Calculated properties

Within ωB97M-V/SMD//B3LYP-D4, the second transition state in the aqueous cleavage of the Zn-O bond of Zn(OH)(H2O)2-OIn(OH)2(H2O) (a cluster model of an oxide of In, Ga, Zn or Sn, such as IGZO or ITO) by HF with H3O⁺ (3 further explicit waters, etchant at 1 mol/L, its parts already together, a path on which the metal first binds the new group; at this point: Zn-O breaks) is found to have an IAO charge on the central Zn atom of 1.58 e and a leaving O atom charge (IAO) of -0.92 e.

Within ωB97M-V/SMD//B3LYP-D4, the transition state in the aqueous cleavage of the Zn-O bond of Zn(OH)(H2O)2-OSn(OH)3 (a cluster model of an oxide of In, Ga, Zn or Sn, such as IGZO or ITO) by water (3 further explicit waters, in pure water, hydrolysis; at this point: Zn-O breaks) is found to have an IAO charge on the central Zn atom of 1.55 e and a leaving O atom charge (IAO) of -0.91 e.

the second transition state in the aqueous cleavage of the Zn-O bond of Zn(OH)(H2O)2-OZn(OH)(H2O)2 (a cluster model of an oxide of In, Ga, Zn or Sn, such as IGZO or ITO) by H3PO4 (3 further explicit waters, etchant at 1 mol/L, a path on which the metal first binds the new group; at this point: Zn-O breaks) was studied in ωB97M-V/SMD//B3LYP-D4, where its IAO charge on the central Zn atom equals 1.56 e and its leaving O atom charge (IAO) equals -1.08 e.

the second transition state in the aqueous cleavage of the Zn-O bond of Zn(OH)(H2O)2-OZn(OH)(H2O)2 (a cluster model of an oxide of In, Ga, Zn or Sn, such as IGZO or ITO) by F⁻ (3 further explicit waters, etchant at 1 mol/L, a path on which the metal first binds the new group; at this point: Zn-O breaks) was studied in ωB97M-V/SMD//B3LYP-D4, where its IAO charge on the central Zn atom equals 1.54 e and its leaving O atom charge (IAO) equals -1.08 e.